Computed values

## single F atom inserted into amorphous WSi2, mean over cells
r²SCAN results
remark: not checked against measurements; a cell of the glass isn't fully settled; a most stable site has a host atom moved to another place, and a lower one may have been missed; an unconverged hop may be higher; a learned potential made the glass
zero-point correction to the activation energy of diffusion: -0.02 eV